Within perturbation theory (r²SCAN), AgAuGaAlTe4 [I-4] (temperature: 600, bands: hse06, carriers: holes, doping: 19) is found to have an ε∞ used in AMSET of 10.3.
Within r²SCAN+rVV10, harmonic, Tl2PdAs4Se6S2 [#2] is found to have a frequency of the lowest-lying optic mode at the Brillouin-zone centre (r²SCAN, imaginary taken as negative) of 27 cm-1, a highest zone-centre mode frequency from r²SCAN, neglecting LO–TO splitting of 347 cm-1, a softest cell-doubling zone-boundary phonon in r2SCAN (imaginary frequencies given as negative) of 8 cm-1, a frequency of the leading phonon instability in r²SCAN (negative, 0 if no mode is unstable) of 0 cm-1, a phonon cutoff frequency from r2SCAN of 356 cm-1 and a r²SCAN mean phonon frequency of 141 cm-1.
Within r²SCAN+U, PtVO4 [#26] is found to have a formation enthalpy of -1.53 eV atom⁻¹.
Within Boltzmann equation in r²SCAN+U, AgCu4Ta3O12 [#2] (temperature: 300) is found to have a mode-averaged phonon linewidth normalized by frequency at 300 K in r2SCAN with a Hubbard U correction of 2.3 % and an off-diagonal share of the phonon thermal conductivity at 300 K in an r2SCAN+U BTE calculation of 24.13 %.
In8PbSn2 [#139] was studied in DFT (PBEsol), where its density ρ equals 7.84 g cm⁻³, its energy above the lowest-energy combination of other phases equals 7 meV/atom and its total DOS at the Fermi energy equals 0.40 per eV per atom.
Within r²SCAN+rVV10, Sc2(CN2)3 [#167] is found to have a shear elastic modulus of 30 GPa and a Young's modulus E of 80 GPa.
CuAu-ordered Ga0.5Al0.5As was studied in r2SCAN meta-GGA, where its electronic part of the relative permittivity (εel) equals 9.66.
Within Boltzmann equation in PET-MAD, on a structure that the potential relaxed and DFT didn't, BeAlBS4 [#82] (temperature: 300, grain: 20) is found to have a relative coherence contribution to the lattice thermal conductivity at 300 K (BTE, machine-learned potential) of 0.23 %, a four-phonon scattering fraction for heat-carrying phonons at 300 K (BTE, MLIP) of 3.2 %, a phonon mean-free-path at a normalised accumulated thermal conductivity of 0.5 at 300 K (Peierls–Boltzmann equation, ML interatomic potential) of 146.5 nm, an a-axis lattice thermal conductivity at 300 K (BTE, machine-learned potential) of 28.29 W/(m·K), a lattice thermal conductivity along the b axis at 300 K from the Boltzmann transport equation with a machine-learning potential of 28.29 W/(m·K) and a c-axis κ_lat at 300 K from Boltzmann transport with a machine-learned force field of 39.21 W/(m·K).